Computed values

| Crystal | Space group | Functional | Density of states within about 0.4 eV of the Fermi energy [states/eV per atom] |
|---|---|---|---|
| CaMg₆Zn₆ | #191 | r2SCAN+SOC | 0.293 |